Calculated properties

- Si(001)–SiO$_2$ interface model 3, Si atom (bonded to 3 O at 1.61 to 1.62 Å and 1 Cl at 2.03 Å; bonded to the added Cl; 3.7 Å into the amorphous SiO2 from the interface) at an O dangling bond (backed by one Si) with Cl in place of the O (charge 0; 5.5 Å into the amorphous SiO2 from the interface) in a stack: HSE06 ΔSCF (remark: atoms' shifts narrowly missed their lab check; one small model of the interface; the frozen core made Si's shifts 12% too large in test molecules; includes this model's interface dipole) core-level Si 2p binding-energy shift (relative to the mean line inside the Si without the defect) 4.19 eV
- theta-aluminum oxide (C2/m, monoclinic), N$_{O}$–v$_{O}$ pair, charge 0, spin 1/2, on the O site with 3 Al at a mean 1.83 Å and the O site with 4 Al at a mean 1.93 Å, about Cs symmetry, nucleus: O with 3 Al at 1.76 to 1.89 Å, 3.43 Å from the atom with the most spin, mean of 2 alike: r2SCAN on HSE06 geometries (remark: this charge is never the stable one; in a test radical the isotropic part was over 25% off the all-electron value) isotropic ¹⁷O hyperfine coupling a -11.8 MHz, axial ¹⁷O hyperfine coupling b (A∥ = a + 2b) -2.34 MHz